First-principles data

Calculations on the reaction RuF5* → RuF4* + F* on Al-terminated RuAl(100) precovered with 11.2 F per nm² (lateral cell area: 1.07 nm²) with rev-vdW-DF2 (remark: the surface itself rearranges; the layer rearranges into a higher form than its reference, and a lower one may exist) yield a Ru-F distance in the transition state (breaking bond) of 2.45 Å, a magnitude of the transition state's imaginary frequency (rigid slab) of 148 cm-1, a net Bader charge on the adsorbate in the transition state of -2.62 e and a zero-point correction to the forward barrier of -0.03 eV.
Calculations on the reaction RuF5* → RuF4* + F* on Ru(0001) precovered with 11.8 H per nm² (1.02 nm² cell) with rev-vdW-DF2 yield a Ru-F distance in the transition state (breaking bond) of 2.57 Å, a magnitude of the transition state's imaginary frequency (rigid slab) of 86 cm-1, a net Bader charge on the adsorbate in the transition state of -1.46 e and a zero-point correction to the forward barrier of -0.04 eV.